DFT results

Cu₂Co₃ (space group Immm), under uniaxial strain of -1.6% in the [100] direction by MACE-MPA-0 (machine-learned potential) → strain energy Es 1.979 meV/atom, uniaxial stress σ (positive in tension) -3.589 GPa
Nb₂HfN₃ (space group P4/mmm), under 6 GPa pressure by r2SCAN meta-GGA → a 3.120 Å, c-axis length 13.31 Å, calculated density 10.41 g/cm3, mean NN distance 2.185 Å, min. Hf–1NN distance 2.193 Å, maximum first-shell Hf–neighbour separation r_max 2.225 Å
MgZnBr4 (space group P2/m), on the lattice of MgZnCl4 by PBE+D3(BJ) → static dielectric constant ε0 8
hcp Ta (space group P63/mmc) by r2SCAN meta-GGA → softest optical mode frequency at q = 0 (negative if unstable) -79.81 1/cm
zinc sulfide (space group P6₃mc), under 12 GPa pressure by HSEsol → computed VBM–CBM gap 3.9 eV; vs measured: ZnS (4H, P63mc) at ambient pressure: band gap = 3.85 eV
Al₂PSb (space group P4̄m2), under uniaxial strain of +2.4% in the [100] direction, other dimensions fixed by HSE06 hybrid DFT → computed lowest direct bandgap 1.095 eV
Sn₂In₂Ag (space group I4mm), ε_biax = -0.75% in the (001) plane by DFT (PBEsol) → a 3.226 Å, c-axis length 22.86 Å, calculated density 8.029 g/cm3, mean NN distance 3.091 Å, min. Sn–1NN distance 3.021 Å, maximum first-shell Sn–neighbour separation r_max 3.411 Å
Al₃InN₃As (space group P3m1), ε_biax = +2% in the (0001) plane by DFT (PBEsol) → computed VBM–CBM gap 0.0 eV
CsCl-type osmium monosilicide, +1.5% [110]/[001] shear strain by PBE+SOC (remark: doubtful) → mean density of states in a window of roughly ±0.2 eV centred on EF 0.122 states/eV per atom
AlIn₃B₂P₆ (space group Cm), under 2.5 GPa pressure by MACE-MPA-0 (machine-learned potential) → average volume per atom 19 Å3/atom
Cd3SSe2 (space group Cm), -0.5% uniaxial strain along [001] by MACE-MPA-0 (machine-learned potential) → average volume per atom 29 Å3/atom
marcasite-type osmium diphosphide (space group Pnnm), under uniaxial strain of -1% in the [100] direction by HSE06 hybrid DFT → computed VBM–CBM gap 1.5 eV; vs measured: unstrained OsP2 (C18, Pnnm): band gap = 1.2 eV
Na2CoFeF6 (space group C2/m) by DFT (PBE) → elastic Debye temperature θD 351.4 K
Al₂GaInN₄ (space group Cm), under uniaxial strain of +1.5% in the [001] direction by PBE+D4 → strain energy Es 2.239 meV/atom, uniaxial stress σ (positive in tension) 3.874 GPa
gallium(II) sulfide, ultrathin sheet by PBE+D3(BJ) → E_form -0.7 eV/atom
Ti₃C₂ (space group R3m), ε_biax = +2% in the (0001) plane by optB86b-vdW → mean density of states in a window of roughly ±0.2 eV centred on EF 0.460 states/eV per atom
BiSnBr (space group P3m1) by rVV10 (remark: without LO-TO splitting) → top zone-centre optical mode 125 1/cm
orthorhombic ditungsten carbide, under uniaxial strain of -0.8% in the [001] direction by PET-OMat-S (machine-learned potential) → average volume per atom 13 Å3/atom
CdBa₂As₂ (space group Cmc2₁) by DFT (PBEsol) → computed VBM–CBM gap 0.5 eV
BeMgSe₂ (space group R3̄m) by DFT (PBEsol) → C33 165.5 GPa, C44 48.68 GPa
hafnium titanate (space group Pnc2) by DFT (PBEsol) (remark: doubtful) → electron effective mass m* 2.37 m0
Ni₂PtVSi₄ (space group Pm) by DFT (PBEsol) → E_form -0.4 eV/atom
gamma-lithium phosphate by mBJ → computed lowest direct bandgap 9.001 eV; vs measured: band gap = 8.0 eV (γ, single crystal)
Co₃Ca₂LiO₆ (space group Fmmm) by PBE+U → computed E_CBM − E_VBM over the mesh k-points only (may exceed the true Eg, taken as 0 if below 0.1 eV) 0.81 eV